DFT results

Compound; Symmetry; Case; Theory; Remark; Result
Ti3HfO8; P2; -; GFN1-xTB (tight binding); doubtful; average electron effective mass 4.30 m₀
Co2NiAl; I4/mmm; -; PBEsol; -; ΔHf -0.25 eV per atom
MgLu; Pm-3m; on the lattice of MgY; CHGNet 0.3.0 (machine-learned potential); -; "VRH shear modulus G 8.76 GPa; VRH Young's modulus 24.52 GPa; elastic constant C11 43.63 GPa; elastic constant C12 39.01 GPa; elastic constant C44 19.50 GPa; Hill-averaged Poisson ratio 0.399"
NbTi2ZrSi8; Pmm2; -; MACE-MPA-0 (machine-learned potential); without LO-TO splitting; highest-frequency Γ mode without LO–TO splitting 406 cm^-1